{"compound": "Pd2Ni", "space_group": "I4/mmm, tetragonal", "system": "FM", "method": "RPA@PBEsol", "remark": "doubtful: it includes the strain energy of another functional's geometry", "formation energy [eV per atom]": 0.0}
{"compound": "CsInCl3", "space_group": "Pm-3m", "method": "r2SCAN", "formation energy [eV per atom]": -1.7}
{"compound": "La4Al2O", "space_group": "I4/mmm, tetragonal", "system": "in the unit cell of La4Ga2O", "method": "HSE06", "density of states within about 0.2 eV of the Fermi level [states/eV per atom]": 0.539}
{"compound": "Zn4Si3GeO12", "space_group": "P-1, triclinic", "system": "under an applied pressure of 7.5 GPa", "method": "HSE06", "computed smallest direct gap [eV]": 5.652}
{"compound": "NbRu5Al4", "space_group": "P4/mmm, tetragonal", "method": "TM", "density of states within about 0.2 eV of the Fermi level [states/eV per atom]": 0.606}
{"compound": "UCo4Ga", "space_group": "F-43m, cubic", "method": "HISS", "computed band gap [eV]": 0.0}
{"compound": "Hf4ZrSe10", "system": "sheet, +3% in-plane biaxial strain", "method": "HISS+SOC", "computed band gap [eV]": 1.9}
{"compound": "Rh2Pd3", "space_group": "R-3m, rhombohedral", "method": "WC", "computed band gap [eV]": 0.0}